| Crystal | Symmetry | Case | Theory | Formation energy [eV] |
|---|---|---|---|---|
| strontium platinum aluminum silicide (SrPtAl2Si) | I4mm | Pt_Al[0] defect, 25-atom cell, μ_i = μ_i(pure element) | PET-OMat-S (machine-learned potential) | -0.08 |